Compound & Space group & System & Method & Remark & Result \\
\hline
Cr at the coincidence interface of Mo(110) with Si-terminated 3C-SiC(111) & - & one solute atom per 0.84 nm², matched at 6:5 surface cells, rotated by 19.5°, SiC strained by 2.3% and 0.2% & DFT-PBEsol & the same calculation in r2SCAN missed its lab check; an idealized interface, with no sites tried inside the SiC & Δ(2γ_int) per solute atom in the Rice-Wang model, solute on the Mo fracture surface (negative = embrittling) -0.02 eV \\
gas-phase dissociation CrO2(OiPr)2⁺ → CrO(OiPr)2⁺ + O & - & - & ωB97M-V//ωB97X-D3(BJ) & not checked against measurements; the double hybrid and the other functionals disagree; the ion is at best metastable & fragmentation energy at 0 K 2.72 eV \\
gas-phase ligand exchange between RuHF4 and SiH4 to form RuH2F3 and SiH3F & - & - & r2SCAN-D4//ωB97X-D3(BJ) & not checked against measurements; spin-contaminated & enthalpy of the doublet transition state relative to the separated reactants at 298 K 100.3 kJ mol⁻¹ \\
amorphous gallium-zinc oxide (1:2 Ga:Zn) & - & Zn atom (bonded to 4 O at 1.93 to 2.06 Å), defect-free, quenched sample 4 & DFT (r2SCAN) & such values missed their lab check; a learned potential made the glass; the sign means little, as η is near 1 & QCC C_Q for Zn-67 -17.3 MHz; ηQ 0.97 \\
gas-phase ligand exchange between GeH4 and TiCl4 to form GeH3Cl and TiHCl3 & - & - & transition-state theory with Eckart tunneling on r2SCAN-D4//ωB97X-D3(BJ) & not checked against measurements & log₁₀[k∞(100 °C)/(cm³ molec⁻¹ s⁻¹)] -32.8; log₁₀[k∞(200 °C)/(cm³ molec⁻¹ s⁻¹)] -28.5; log₁₀[k∞(300 °C)/(cm³ molec⁻¹ s⁻¹)] -25.7; log₁₀[k∞(400 °C)/(cm³ molec⁻¹ s⁻¹)] -23.7 \\
SiCl2I adsorbed on the ScSi (010) face terminated by scandium and silicon (c axis shortest, b axis longest) & - & - & rev-vdW-DF2 & this method missed its lab check & ΔE_form (ref. HCl(g), SiH4(g), HI(g), H2(g)) -4.93 eV \\
2H-MoSe2 (P63/mmc) with P on 1% of the Se sites (3.2×10²⁰ cm⁻³) & - & bulk layered crystal, periodic array of neutral dopants, at the undoped r2SCAN+rVV10 lattice, no spin-orbit coupling & TASK on r2SCAN+rVV10 geometries & not checked against measurements & Bloch spectral weight of the unfolded band at the Fermi level EF 60 %; phosphorus admixture in the band at the Fermi energy 8.2 %; projection of the pristine host band onto the atom the dopant replaces, at the Fermi surface 0.3 % \\
surface reaction SiH(CH3)3(ads) → SiH(CH3)2(ads) + CH3(ads) on Ru(0001) at an initial CH3 coverage of 5.9 nm⁻² & - & 1.02 nm² cell & harmonic transition-state theory on optB88-vdW//rev-vdW-DF2 & the same calculation in rev-vdW-DF2 missed its lab check on clean surfaces' barriers; any barrier to entering the layer is left out; only an estimate, as no saddle converged; may be too fast, as any rise to the separated fragments isn't counted & log10 of the reactive sticking probability at 300 °C, assuming no blocking by the layer -5.2 \\
amorphous gallium-zinc oxide (5:1 Ga:Zn) & - & O atom (bonded to 2 Ga and 2 Zn; to 2 Ga and 1 Zn without the defect; 3.91 Å from the defect) at interstitial H (charge -1; as a hydroxyl; nearest metals Zn at 2.5 Å, Ga at 2.5 Å, Zn at 2.6 Å, Ga at 2.8 Å and Ga at 3.0 Å) & LAK on r2SCAN geometries & such values missed their lab check; a learned potential made the glass; metals trap two of the electrons & ¹⁷O QCC (C_Q) -3.21 MHz \\
amorphous Si3N4 slab with 4.3 F/nm² and 4.3 NH/nm² on its surface & - & W atom (bonded to 6 F, and to N of the surface) of intact adsorbed WF6, coverage 0.86 per nm² & r2SCAN+rVV10 & one small patch, and a learned potential made the glass; the surface is metastable, as it has a lower form; at best metastable, as a reacted form is lower & shortest W-F bond distance 1.85 Å; longest W-F bond distance 1.90 Å; W–N(surf) bond length 2.28 Å; vertical offset Δz from the highest non-H atom of the pre-adsorption surface 1.2 Å \\
hydroxylated α-Al2O3(0001), with 15.3 bridging OH per nm² & - & band of the rock of CH3 bonded to Al (mixed with the bend of OH bonded to two Al; antisymmetric Al-C stretch of CH3 bonded to Al; the 3rd highest in wavenumber of 3 such; 7 modes per cell) at the reacting site after the step O-SiMe3* + Al2Me6 → O-Al2Me5* + SiMe4 (earlier: SiMe3(NMe2) binds at O-H and loses NMe2 as HNMe2), 1.4 nm² cell & r2SCAN+rVV10 & such values missed their lab check in r2SCAN+rVV10; the product may have lower forms; less sure, as it couples to atoms that were held & harmonic vibrational frequency (intensity-weighted average) 634 1/cm; harmonic frequency with H replaced by D 505 1/cm \\
amorphous gallium-zinc oxide (1:1 Ga:Zn) & - & Zn atom (bonded to 4 O at 1.90 to 2.04 Å) (the lower in coupling of 2 such), defect-free, quenched sample 8 & DFT (r2SCAN) & such values missed their lab check; a learned potential made the glass & QCC C_Q for Zn-67 -22.0 MHz; ηQ 0.85 \\
splitting of adsorbed Ir(acac)(CO)2 into Ir(CH3C(O)CC(CH3)O)(CO)2* and H* on Ir(211) with a preadsorbed O density of 7.7 per nm² & - & 1.82 nm² cell, acac: acetylacetonate & RPBE//rev-vdW-DF2 & - & ETS − E(gas-phase reactant) 2.96 eV; change in transition-state energy from the clean surface, with both energies relative to the gas 4.00 eV \\
4H-SiC & - & As_Si-Cl_C complex, on the hexagonal site of Si and the quasi-cubic site of C, net spin 0 μB at charge +2 and 1 μB at charge +1, in a metastable form at charge +1 & hybrid DFT (HSE06) & such values missed their lab check & FWHM at 0 K of the luminescence from electron capture by a centre of charge +2 0.26 eV; free-to-bound emission linewidth at 0 K (hole capture in charge state +1) 0.46 eV \\
cubic Al & Fm-3m, cubic & Ga_Al defect & DFT (r2SCAN) & not checked against measurements & solution energy of Ga relative to bulk Ga 0.21 eV \\
gas-phase ion-pair formation e⁻ + GeMe2(OMe)2 → GeMe(OMe)2⁺ + CH3⁻ + e⁻ & - & - & CCSD(T)//ωB97X-D3(BJ) & not checked against measurements & 0 K thermochemical threshold energy 10.00 eV \\
gas-phase reaction RuCp2 + Si(NH2)(OSiH3)3 → Ru(NH2)Cp + Si(OSiH3)3(cyclo[CHCHCHCHCH]) & - & second reactant: a molecular model of an amino group on oxide; surface modeled: silicon oxynitride & ωB97X-D3(BJ) & - & r_Ru–N (new bond in product 1) 1.90 Å; Ru-N Mayer BO (bond formed, product 1) 0.90; charge on Ru in the first product from Hirshfeld population analysis 0.33 e; Si-C bond length in the second product (bond formed by the reaction) 1.87 Å; Si–C Mayer bond order in the second product (new bond) 0.98; Si Hirshfeld charge (reaction site, product 2) 0.56 e \\
dissociation step Mo(NH)I(ad) → MoI(ad) + NH(ad) on β-Mo2N(001) with mixed Mo/N termination & - & - & harmonic transition-state theory on r2SCAN+rVV10//rev-vdW-DF2 & the same calculation in rev-vdW-DF2 missed its lab check on barriers; the program warned about an electronic state; a lower path, on which other bonds change too, may exist & log10 k_fwd (s⁻¹) at 200 °C -1.4; log10 k_fwd (s⁻¹) at 300 °C 1.0; log10 k_fwd (s⁻¹) at 400 °C 2.7 \\
gaseous InS & - & name: indium monosulfide & binary-encounter-Bethe (BEB) theory on G0W0 levels//ωB97X-D3(BJ) & not checked against measurements & total ionization cross section at an incident electron energy of 70 eV 9.17 Å²; total ionization cross section at an incident electron energy of 100 eV 8.57 Å²; total ionization cross section at an incident electron energy of 200 eV 6.59 Å²; total ionization cross section at an incident electron energy of 500 eV 3.88 Å²; total ionization cross section at an incident electron energy of 1000 eV 2.37 Å² \\
the gas-phase protolysis TaH3Cp2 + N2H4 → TaH2(NH2NH)Cp2 + H2 & - & - & ωB97M-V//ωB97X-D3(BJ) & - & ratio of the Eckart tunneling-corrected to the uncorrected rate constant for the highest TS at 100 °C 1.1; ratio of the Eckart tunneling-corrected to the uncorrected rate constant for the highest TS at 200 °C 1; ratio of the Eckart tunneling-corrected to the uncorrected rate constant for the highest TS at 300 °C 1; ratio of the Eckart tunneling-corrected to the uncorrected rate constant for the highest TS at 400 °C 1 \\
amorphous GeSe2 & - & one HF molecule, at one cell's bottleneck, centred 2.47 Å from the nearest atom of the undisturbed glass, closest contact H to Se 2.36 Å & r2SCAN+rVV10 & not checked against measurements; a learned potential made the glass; what the saddle joins is unconfirmed; the top is approximate, as no saddle converged & activation energy for permeation, from the gas phase to the top of the easiest path through the glass -0.05 eV; Ea for diffusion (highest transition state on the easiest route through the glass vs. the most stable site) 0.51 eV; ΔZPE (permeation barrier) 0.04 eV \\
splitting of surface-bound NiI2 into surface-bound NiI and one iodine adatom on the nickel/silicon-terminated (010) face of NiSi (b the shortest axis, c the longest) & - & - & rev-vdW-DF2 & this method puts whole depositions too far uphill & reaction energy at infinite separation of the adsorbed species -0.19 eV \\
Ni & Fm-3m & Ta on Ni's site next to a vacancy of Ni, in the lowest form on its migration path & DFT-PBEsol & the same calculation in RPBE missed its lab check & lowest eigenvalue of the elastic dipole tensor (positive for lattice expansion) 0.1 eV; intermediate eigenvalue of the elastic dipole tensor (positive for lattice expansion) 3.7 eV; elastic dipole tensor, max. principal value (> 0 for expansion) 4.7 eV \\
HF-induced Si-Br cleavage in Si(SiH3)3-Br (halogen-etched Si cluster model, aqueous) & - & 4 further explicit waters, etchant at 1 mol/L, associative path & ωB97M-V/SMD//B3LYP-D4 & this method missed its lab check & reactant complex (RC) electronic energy relative to infinitely separated reactants -30.1 kJ mol⁻¹; E_elec rel. to isolated reactants (INT, adduct) -71.1 kJ mol⁻¹; electronic energy change from the isolated reactants to the product complex -85.3 kJ mol⁻¹ \\